Calculated properties

Pb₂Cd₂S₃Se in R-3m, rhombohedral ([1-100]–[0001] shear strain: +3.6%) was studied in r²SCAN, where its strain energy equals 3.334 meV atom⁻¹ and its stress in shear equals 1.237 GPa.
Sc₂Te₂Se in Cc, monoclinic ([010]–[001] shear strain: +3%) was studied in MS1, where its strain energy equals 2.681 meV atom⁻¹ and its stress in shear equals 1.031 GPa.
Within r2SCAN-L, K₂HfTeO₆ in Fm-3m, cubic (-1.2% uniaxial strain parallel to [001]) is found to have a strain energy of 2.410 meV atom⁻¹ and a σ (uniaxial, tension positive) of -4.581 GPa.
Ga₂AlN₃ in P3m1, trigonal (+3% uniaxial strain parallel to [0001]) was studied in r²SCAN, where its strain energy equals 11.95 meV atom⁻¹ and its σ (uniaxial, tension positive) equals 11.69 GPa.
CaCuTeF in P4/nmm, tetragonal ((001) biaxial strain, ε = +0.75%) was studied in GGA-PBEsol, where its strain energy equals 0.539 meV atom⁻¹ and its avg. in-plane stress (+ = tension) equals 0.697 GPa.
La2SeF2Cl2 in R-3m (+2.4% uniaxial strain along [1-100]) was studied in rVV10, where its strain energy equals 3.539 meV atom⁻¹ and its σ (uniaxial, tension positive) equals 2.030 GPa.
BaSb₂Al₂O₇ in R32, rhombohedral (-1.2% uniaxial strain parallel to [11-20]) was studied in PET-OMat-S (machine-learned potential), where its strain energy equals 0.680 meV atom⁻¹ and its σ (uniaxial, tension positive) equals -1.004 GPa.
ZnTe in P6₄22, hexagonal (-2.4% uniaxial strain parallel to [1-100]) was studied in PET-MAD-S 1.6 (machine-learned potential), where its strain energy equals 3.680 meV atom⁻¹ and its σ (uniaxial, tension positive) equals -1.842 GPa.
Within r2SCAN+rVV10, ZnIn2SnN4 in I-4 (+4.5% shear strain between [100] and [001]) is found to have a strain energy of 8.352 meV atom⁻¹ and a stress in shear of 4.133 GPa.
Pb₄CdSTe₄ in R-3m, rhombohedral (uniaxial ε_[1-100] = +3%, ε_⊥ = 0) was studied in DFT-LDA, where its strain energy equals 6.349 meV atom⁻¹ and its σ (uniaxial, tension positive) equals 2.164 GPa.
Within PET-MAD-S 1.6 (machine-learned potential), PNO in I2₁2₁2₁, orthorhombic (biaxially strained by +2% in the (010) plane, cell otherwise fixed) is found to have a strain energy of 6.198 meV atom⁻¹ and an avg. in-plane stress (+ = tension) of 3.789 GPa.
Within MACE-MPA-0 (machine-learned potential), Na2PbHgCl6 in R3 (-0.75% uniaxial strain along [1-100]) is found to have a strain energy of 0.092 meV atom⁻¹ and a σ (uniaxial, tension positive) of -0.142 GPa.
w-BN in P6₃mc, hexagonal ([1-100]–[11-20] shear strain: +3.38%) was studied in r2SCAN+D4, where its strain energy equals 8.891 meV atom⁻¹ and its stress in shear equals 14.37 GPa.
B₂Al₄AsSb₅ in P3m1, trigonal ([0001]–[1-100] shear strain: +6.75%) was studied in TPSS, where its strain energy equals 10.73 meV atom⁻¹ and its stress in shear equals 1.990 GPa.
GaAlP₂ in P3m1, trigonal ([1-100]–[0001] shear strain: +3.6%) was studied in PET-OMAD-S (machine-learned potential), where its strain energy equals 3.015 meV atom⁻¹ and its stress in shear equals 1.309 GPa.
Co₂Ni₃Ag in P4/mmm, tetragonal (biaxially strained by +1.5% in the (001) plane, cell otherwise fixed) was studied in EAM (force field), where its strain energy equals 4.690 meV atom⁻¹ and its avg. in-plane stress (+ = tension) equals 3.954 GPa.
Pb₃Sn₂S₄Se in R3m, rhombohedral ((0001) biaxial strain, ε = +1.6%) was studied in PET-OMAD-S (machine-learned potential), where its strain energy equals 2.329 meV atom⁻¹ and its avg. in-plane stress (+ = tension) equals 0.938 GPa.
AlGaSnI6 in R3 (-0.5% uniaxial strain along [1-100]) was studied in rVV10, where its strain energy equals 0.061 meV atom⁻¹ and its σ (uniaxial, tension positive) equals -0.097 GPa.
NiAs-type MgTe in P63/mmc (+3% shear strain between [1-100] and [11-20]) was studied in BEEF-vdW, where its strain energy equals 1.550 meV atom⁻¹ and its stress in shear equals 0.612 GPa.
2H-SiC in P6₃mc, hexagonal ([11-20]–[1-100] shear strain: +3.6%) was studied in r²SCAN, where its strain energy equals 8.965 meV atom⁻¹ and its stress in shear equals 7.724 GPa.
Within MACE-MPA-0 (machine-learned potential), hcp Ru (-1.5% uniaxial strain parallel to [0001]) is found to have a strain energy of 5.602 meV atom⁻¹ and a σ (uniaxial, tension positive) of -8.667 GPa.
GaAl₂N₃ in I-4m2, tetragonal ((001) biaxial strain, ε = -3%) was studied in PET-OMat-S+D3(BJ) (machine-learned potential), where its strain energy equals 18.36 meV atom⁻¹ and its avg. in-plane stress (+ = tension) equals -9.434 GPa.
Within WC, Li3ClI2 in Imm2 (-1.5% biaxial strain in the (001) plane) is found to have a strain energy of 0.542 meV atom⁻¹ and an avg. in-plane stress (+ = tension) of -0.218 GPa.
Within r²SCAN, Ag₂CdGeSe₃Te in Cm, monoclinic ((010) biaxial strain, ε = +1.6%) is found to have a strain energy of 3.281 meV atom⁻¹ and an avg. in-plane stress (+ = tension) of 1.185 GPa.